DFT results

Mo₃VS₃Te₅ (P1), point defect Bi_Mo (site 1 of 3), 1-in-6 replacement / HSE06 / density of electronic states g(E) within roughly 0.4 eV on either side of the Fermi level 0.342 states/eV per atom
YNb2B6 (P6/mmm) / GGA-PBEsol / volume 9.8 Å³/atom
NaAgC₂N₂ (R3̄m), point defect Cd_Ag, 1-in-4 replacement / LDA / theoretical HOMO-LUMO energy gap ΔE_HL 0.000 eV
TiRhZn (P3̄m1), point defect Hf_Ti, 1-in-12 replacement / LDA (remark: doubtful: it includes the strain energy of another functional's geometry) / energy of substitution 0.02 eV
Y₂Cu₂P₃ (P1̄) / HSE06 (remark: doubtful: the average over energy may be far from the value at the Fermi level itself, and can even change the other way) / density of electronic states g(E) within roughly 0.4 eV on either side of the Fermi level 0.056 states/eV per atom
Hf2Pt9Sb (P4/mmm), neutral Pt vacancy (site 2 of 4), 24-atom cell / r²SCAN / density of electronic states g(E) within roughly 0.4 eV on either side of the Fermi level 0.384 states/eV per atom
In3Al2N5 (Imm2), neutral Al vacancy, 30-atom cell, from the pure elements / r²SCAN / formation energy E_f 9.00 eV
LaPt₂Ge (Pnma), (100) slab, 11.4 Å thick film / optB88-vdW / theoretical E_gap 0.00 eV
TiNiAl₅ (P4/mmm), point defect Zn_Ni, 1-in-4 replacement / HSE06 / density of electronic states g(E) within roughly 0.4 eV on either side of the Fermi level 0.387 states/eV per atom
InGaNSb (Pmn2₁), point defect O_N, 1-in-8 replacement / r2SCAN+D4 / energy of substitution -1.97 eV
KSnBr3 (Cmcm), (100) surface, 6.4 Å film / HSE06 / theoretical E_gap 1.89 eV
VMoSi₂Ge₂ (Aem2) / HSE06 / theoretical E_gap 0.00 eV
Ga₂GeS (I4̄2d), (110) slab, 11.9 Å thick film / OFR2 / E_vac − E_VBM 4.92 eV
KBiTe2 (R-3m) / HSE06 / theoretical E_gap 1.61 eV
Cd₂HgTe₃ (Cc), (010) slab, 6.9 Å thick film / r²SCAN / E_vac − E_VBM 5.42 eV
La2Zn2In (P4/mbm), neutral La interstitial, 30-atom cell, from the pure elements / MS-PBEl (remark: doubtful: it includes the strain energy of another functional's geometry) / formation energy E_f 1.89 eV